DFT results

Task: estimate the r2SCAN result for CoPdSi4 (R-3m) (ε_[0001] = -1%, uniaxial).
Answer: avg. transverse strain εT 0.402 %

Task: estimate the PBE+D3(BJ) result for WMoSe3Te (P3m1) (ε_[1-100] = -1.5%, uniaxial).
Answer: avg. transverse strain εT 0.267 %

Q: What does PBEsol give for MgZnO2 (P3m1) (ε_[0001] = +1.5%, uniaxial)?
A: The avg. transverse strain εT is -0.464 %.

Task: estimate the PBEsol result for Cs4Au6S5 (P31m) (ε_[0001] = +1%, uniaxial).
Answer: avg. transverse strain εT -0.299 %